At the rev-vdW-DF2 level, TiWNi<sub>2</sub>Al<sub>4</sub> [Pmm2] shows a DOS near E<sub>F</sub> (about ±0.2 eV) of 0.627 states/eV per atom.
According to TM, TaNbB<sub>3</sub> [Amm2] (+0.5% uniaxial strain along [010]) has a DOS near E<sub>F</sub> (about ±0.2 eV) of 0.265 states/eV per atom.
According to hybrid DFT (HSE06), Ce<sub>2</sub>Ir<sub>3</sub>PdSi<sub>4</sub> [P-4m2] (at 5 GPa) has a DOS near E<sub>F</sub> (about ±0.2 eV) of 0.427 states/eV per atom, a near-E<sub>F</sub> spin polarization of 6.89 % and a largest on-site spin moment of 0.927 Bohr magnetons.
At the LDA+U level, CdCuO<sub>2</sub> [I-42d] shows a DOS near E<sub>F</sub> (about ±0.2 eV) of 0.394 states/eV per atom, a near-E<sub>F</sub> spin polarization of -96.01 % and a largest on-site spin moment of 0.519 Bohr magnetons.
At the WC level, chromium(II) sulfide [P6<sub>3</sub>/mmc] shows a DOS near E<sub>F</sub> (about ±0.2 eV) of 0.645 states/eV per atom, an average Fermi velocity of 3.174 10⁵ m/s and a largest on-site spin moment of 2.356 Bohr magnetons. In experiments on CrS (C2/c), the ordered moment is 3.4 μB (for Cr, 77 K).
According to DFT (LDA), Ba<sub>2</sub>Au<sub>3</sub>In<sub>4</sub>Ga [P-4m2] has a DOS near E<sub>F</sub> (about ±0.2 eV) of 0.548 states/eV per atom.
At the r²SCAN+rVV10 level, NiWAs<sub>2</sub> [P6<sub>3</sub>/mmc] (on the lattice of NiWP2) shows a DOS near E<sub>F</sub> (about ±0.2 eV) of 0.229 states/eV per atom.
At the r²SCAN-L level, ScTiNi2 [P4/mmm] shows a DOS near E<sub>F</sub> (about ±0.2 eV) of 0.972 states/eV per atom and an average Fermi velocity of 3.305 10⁵ m/s.
At the hybrid DFT (HSE06) level, Fe<sub>2</sub>NiAlC [P4/mmm] shows a DOS near E<sub>F</sub> (about ±0.2 eV) of 0.306 states/eV per atom, a near-E<sub>F</sub> spin polarization of -52.76 % and a largest on-site spin moment of 2.648 Bohr magnetons.
According to r²SCAN+rVV10, Ca<sub>8</sub>Co [Fm-3m] (-0.75% uniaxial strain along [110]) (remark: doubtful) has a DOS near E<sub>F</sub> (about ±0.2 eV) of 0.751 states/eV per atom.
At the HSE12s level, Hf<sub>5</sub>Sb<sub>4</sub> [I4/m] shows a DOS near E<sub>F</sub> (about ±0.2 eV) of 0.748 states/eV per atom.
According to vdW-DF-cx, SnSi<sub>5</sub>C<sub>2</sub> [Pmm2] (+3.6% shear strain between [010] and [100]) has a DOS near E<sub>F</sub> (about ±0.2 eV) of 0.290 states/eV per atom, a strain energy per atom of 3.535 meV per atom and a τ of 2.100 GPa.